* Ca2SnGeTe4 (P2/m): r²SCAN lattice constant a 7.714 Å, lattice constant b 4.448 Å, lattice constant c 7.774 Å
* V$_{4}$Pt$_{5}$Pd (P4/mmm), Ir atom occupying a Pt lattice site (Ir$_{\mathrm{Pt}}$) (site 3 of 3), 10% Ir doping: r²SCAN lattice constant a 2.705 Å, lattice constant c 19.42 Å, mean distance from the doped site to its 12 nearest neighbours 2.688 Å, change in volume per atom -0.311 %